| crystal | symmetry | functional | electronic density of states N(E$_F$) with SO coupling [per eV per atom] |
|---|---|---|---|
| BaPt$_2$As | I-42d, No. 122 | r2SCAN+rVV10 | 0.35 |